Simulation summary

Crystal & Symmetry & Method & Remark & Result \\
\hline
Cs$_{2}$TaOCl$_{5}$ & #107 & TM & - & reciprocal of the direction-averaged inverse hole effective mass 1.695 m₀ \\
Cs$_{2}$Pb$_{2}$BrCl$_{5}$ & #8 & r2SCAN & - & reciprocal of the direction-averaged inverse hole effective mass 0.853 m₀; highest zone-center phonon frequency of the computed cell 224.0 1/cm; mixing energy relative to CsPbBr$_{3}$ and CsPbCl$_{3}$ in the Cmcm structure 0.669 meV/atom \\
Pb6Se3TeS2 & C2/m & HLE16 & - & reciprocal of the direction-averaged inverse hole effective mass 0.222 m₀ \\
AlGaV$_{2}$O$_{8}$ & #12 & PBEsol & - & reciprocal of the direction-averaged inverse hole effective mass 1.815 m₀; shear modulus (VRH average) 64.16 GPa; modulus of elasticity (Hill average) 160.8 GPa; highest zone-center phonon frequency of the computed cell 962.6 1/cm; mixing energy relative to GaVO$_{4}$ and AlVO$_{4}$ in the Cmcm structure -0.593 meV/atom; Poisson's ratio (Hill) 0.253 \\
Pt$_{4}$S$_{7}$Te & #160 & optB88-vdW & doubtful & reciprocal of the direction-averaged inverse hole effective mass 1.241 m₀ \\
NaGeP & #160 & PBEsol & - & reciprocal of the direction-averaged inverse hole effective mass 0.438 m₀; shear modulus (VRH average) 27.50 GPa; modulus of elasticity (Hill average) 67.92 GPa; elastic stiffness coefficient c$_{11}$ 110.5 GPa; elastic stiffness coefficient c$_{12}$ 23.34 GPa \\
Ra$_{4}$AsP$_{3}$H$_{4}$ & #160 & r2SCAN & - & reciprocal of the direction-averaged inverse hole effective mass 0.356 m₀; highest zone-center phonon frequency of the computed cell 2219 1/cm; mixing energy relative to RaAsH and RaPH in the R3m structure 1.805 meV/atom \\
ScInN$_{2}$ & #160 & LMBJ & doubtful & reciprocal of the direction-averaged inverse hole effective mass 1.058 m₀ \\